Simulation summary

r2SCAN+rVV10 predicts that Y- and W-codoped o-Hf₀.₅Zr₀.₅O₂ (Pca2₁), Y at 6.25% and W at 3.12% of the cation sublattice (fully relaxed Zr₁₅Hf₁₄Y₂WO₆₄ supercell, one special quasi-random structure) has an effective coordination number of W of 6.2, a mean interatomic distance from W to its bonded neighbors of 1.967 Å, an effective coordination number of O of 3.3 and a mean interatomic distance from O to its bonded neighbors of 2.132 Å.
r2SCAN+rVV10 gives Ca- and W-codoped o-Hf₀.₅Zr₀.₅O₂ (Pca2₁), Ca at 3.12% and W at 3.12% of the cation sublattice (fully relaxed Hf₁₅Zr₁₅CaWO₆₄ supercell, one special quasi-random structure) an effective coordination number of W of 6.3, a mean interatomic distance from W to its bonded neighbors of 1.970 Å, an effective coordination number of O of 3.3 and a mean interatomic distance from O to its bonded neighbors of 2.128 Å.